When titanium at the Σ3 (111) coherent twin boundary with a [1$\bar{1}$0] tilt axis in fcc copper (1.51 solute atoms per nm²) is calculated with DFT-PBEsol (remark: the same calculation in r2SCAN missed its lab check; the solute's site lies off the boundary plane), the segregation energy from its most stable site in bulk Cu (negative if bound) (most stable site) is 0.02 eV.